Ir4 Sc3 Zn1 (space group P4/mmm), (100)-oriented surface, terminated by half a layer of Ir, with Sc3Zn beneath by DFT-r2SCAN → work function 4.02 eV